Calculated properties

Compound & Space group & Case & Theory & Remark & Result \\
\hline
amorphous In-Ga-Zn oxide (In:Ga:Zn = 3:1:1) & - & O atom (neighbours In at 2.03 Å (which has 6 O), In at 2.05 Å (6 O), In at 2.10 Å (6 O)), defect-free, quenched sample 8 & LAK ΔSCF on r²SCAN geometries & not checked against measurements; a learned potential made the glass & core-level O 1s binding-energy shift (relative to its element's mean in the defect-free film) -0.61 eV \\
alpha-quartz GeO₂ & P3₁21 & Hf substituting for Ge (Hf_Ge), total magnetic moment 1 μB for q = +1 and 0 μB for q = 0 & HISS + one-dimensional multiphonon theory with HSE06 coupling & from an extrapolated curve; near or past the s-wave limit, so it only shows fast capture; such values missed their lab check badly, and real capture can be far faster & direct multiphonon capture cross-section at 300 K (hole capture at charge 0) 1.4e-15 cm² \\
NiCl₂ + Zn(C₂H₅)₂ → Ni(C₂H₅)Cl + Zn(C₂H₅)Cl (gas-phase ligand exchange) & - & - & CCSD(T)//ωB97X-D3(BJ) & not checked against measurements; a large T1 diagnostic & reaction enthalpy at 298 K -71.3 kJ/mol \\
SiO₂ (amorphous, surface OH: 4.1 nm⁻²) & - & band of the bend of OH bonded to Hf and Si (mixed with the Si-O stretch of O bonded to Hf and Si; the higher in wavenumber of 2 such; one mode per cell) at the reacting site after the step (O)2HfCl2* + H2O → (O)2HfCl(OH)* + HCl (earlier: HfCl4 binds at O-H and loses Cl as HCl, then the grafted group loses Cl as HCl to another O-H), cell covering 1.5 square nanometres & PBEsol & not checked against measurements; one small patch, and a learned potential made the glass; the product may have lower forms & infrared intensity (per cell, field normal to the surface) 31 km/mol \\
amorphous In-Ga oxide (In:Ga = 3:1) & - & Ga atom (bonded to 5 O; to 4 O without the defect; 3.59 Å from the defect) at an O vacancy with one H 3.7 Å away (charge -1; as H on metal; the missing O was bonded to 2 In and 1 Ga; the metals nearest to the vacant site are In at 2.0 Å, In at 2.0 Å, In at 3.4 Å, In at 3.4 Å and In at 3.5 Å) & r2SCAN & not checked against measurements; a learned potential made the glass; metals trap two of the electrons, and in HSE06 such forms are almost never as stable as charge +1; without the cell's charged background, about 0.2 eV higher per unit of positive charge; with the core hole its sign may differ & initial-state Ga 1s binding-energy shift (relative to its element's mean in the defect-free film) -0.30 eV; initial-state Ga 1s binding-energy shift (relative to the same atom without the defect) -0.33 eV \\
Cu & Fm3̄m & cleavage through a sheet of Sc on Cu sites in the (100) plane, scandium sheet concentration 3.92/nm², equivalent to 1 in every 4 primitive planar cells, neutral supercell, split at an interlayer distance of 1.79 Å & RPBE on rescaled r²SCAN geometries & not checked against measurements & change in the rigid work of separation per Sc atom (from the pure crystal's) 0.06 eV; peak traction (in rigid separation, estimated at r2SCAN's peak opening) 17.4 GPa; relative change in the peak traction (from the pure crystal's, estimated at r2SCAN's peak opening) -4.8 % \\
gas-phase dissociative ionization e⁻ + Hf(MeCp)(NMe2) → Hf(MeCp) + NMe2⁺ (rearranged) + 2 e⁻ & - & - & r²SCAN-D4//ωB97X-D3(BJ) & not checked against measurements; a ground state's spin is unsure & thermochemical threshold energy at 0 K 9.74 eV \\
a-InGaZnO (In:Ga:Zn = 10:1:1) & - & O atom (neighbours In at 2.05 Å (which has 3 O), In at 2.08 Å (5 O), In at 2.12 Å (5 O); 2.66 Å from the defect) at an O vacancy holding one H (charge 0; as H on metal; the missing O was bonded to 3 In and 1 Ga; nearest metals Ga at 1.8 Å, In at 2.3 Å, In at 2.5 Å, In at 2.8 Å and In at 3.5 Å) & HSE06 on r²SCAN geometries & a learned potential made the glass; it may ionize in a larger cell; this form is never the stable one in HSE06 & net s spin on the atom (in its PAW sphere) 0.008 electrons; net p spin on the atom (in its PAW sphere) 0.071 electrons \\
suspended 6-cation-layer-thick TiO₂ membrane cut parallel to the (101) plane of anatase (I41/amd) & - & 2×1 cell, bare, doped with 1 N for O and 1 F for O per 39 Å² cell, dopants in the second cation layer & one-shot HSE06 on r²SCAN+rVV10 orbitals and geometries & not checked against measurements & solution energy (taking up HF and NH3 and giving off H2O) 1.403 eV per N \\
IrF₆ adsorbed on Ir(111) with a precoverage of 4.8 C₂H₅ nm⁻² & - & 1.03 nm² of surface per periodic cell & RPBE//rev-vdW-DF2 & the same calculation in rev-vdW-DF2 missed its lab check on clean surfaces & adsorption energy (negative if bound) -0.10 eV; change in adsorption energy from the clean surface (positive if weaker) 1.12 eV \\
interstitial O near the interface of SiO2 on the polar faces of GaN & - & 6.2 Å into the amorphous SiO2 from interface 1, the Ga face, (0001), of GaN against SiO2, bonded to 1 O + 1 Si at charge +1, bonded to 1 Ga + 1 Si at charge -2 & HSE06 & one site in one model; its depth differs with its charge; this method missed its lab check; includes rebonding & vertical level above valence band of GaN (charge -1 to 0) 0.05 eV; relaxation energy after the vertical transition (charge -1 to 0) 1.22 eV; mass-weighted displacement ΔQ between the charge states (0/-1) 20.9 amu^½ Å \\
cassiterite (SnO₂) & - & Sn vacancy (V_Sn), total magnetic moment 2 μB for q = -2 and 1 μB for q = -3 & DD-r²SCAN & one charge is never the lowest (negative U) & transition level above valence band (-2/-3) 2.91 eV; transition level below conduction band (-2/-3) 1.08 eV \\